First-principles data

Task: estimate the HSE result for CdZnTe2 (I-42d, tetragonal).
Answer: valence-band N_v*K* at the HSE06 level 1.4, HSE06 hole effective mass along the lightest direction 0.49 m_e, largest eigenvalue of the HSE06 hole effective mass tensor 0.49 m_e, minimum same-k energy spacing between the topmost valence band and the next near the valence band maximum in HSE06 0.02 eV, assured p-type complexity factor at the HSE06 level 1.4 and assured hole density-of-states effective mass (HSE06) 0.62 m_e